Within DFT (PBE), AlN2Sc (space group P3m1, trigonal) is found to have an energy of formation of -1.44 eV per atom. AuGaGeTe4 (space group I-4, tetragonal) was studied in MACE-MPA-0 (machine-learned potential), where its energy of formation equals -0.19 eV per atom.